Computed values

formula; space group; theory; result
ordered Sr0.5Ca0.5Au2Sn; #166; r2SCAN; compression modulus 49 GPa
SrMg2TcN4; #31; HSE06; size of the largest magnetic moment inside any technetium atomic sphere 0.47 Bohr magnetons
Mo3CoPtN; #198; r2SCAN+SOC; spin-only saturation magnetization μ₀M_s 0.23 T
NaLiRuCl6; P-31c; r2SCAN; effective mass of electrons 17.00 mₑ
In2TaBr6; P-1; HSE06; computed minimum direct energy gap 1.30 eV
RhZn2Al; #139; r2SCAN; "Rh 4d partial density of states at the Fermi level per eV per Rh atom 0.31; Zn 3d partial density of states at the Fermi level per eV per Zn atom 0.007; Al 3p partial density of states at the Fermi level per eV per Al atom 0.27"
YbAl2Cl8; I41/acd; r2SCAN+rVV10; compression modulus 16 GPa
Ti2Pt3Ga; #10; r2SCAN; total DOS at the Fermi energy calculated with SOC 0.31 per eV per atom